According to r2SCAN with HSE06 band edges, magnesium at the aluminum position in cubic Ga7AlAs8 [F-43m, No. 216] (at the defect's most favorable μ limit) has an E_form at the VBM (q = 0) of 1.09 eV and an E_form at the VBM (q = -1) of 1.13 eV.
According to r2SCAN with HSE06 band edges, Si on Ga's site in CuGa2AsSe2 [I-4m2] (in the growth that favours it most) has an E_form at the VBM (q = +1) of 0.07 eV and an E_form at the VBM (q = 0) of 0.94 eV.
According to r2SCAN+rVV10 with HSE06 band edges, germanium at the arsenic position in orthorhombic InAsS3 [Pnma, No. 62] (at the defect's most favorable μ limit) (remark: further charges may be stable) has an E_form at the VBM (q = +1) of 0.20 eV, an E_form at the VBM (q = 0) of 0.97 eV and an E_form at the VBM (q = -1) of 1.67 eV.
According to r2SCAN with HSE06 band edges, magnesium at the copper position in tetragonal Cu2S (at the defect's most favorable μ limit) has an E_form at the VBM (q = +1) of 0.53 eV, an E_form at the VBM (q = 0) of 2.25 eV and an E_form at the VBM (q = -1) of 4.44 eV.